Simulation summary

compound & space group & functional & remark & mixing energy relative to Y2CSe and La2CSe in the R-3m structure [meV atom⁻¹] \\
\hline
C3La5Se3Y & No. 8 & PET-OMat-S (machine-learned potential) & doubtful: the cell and its end members may not have kept one structure & 11.62 \\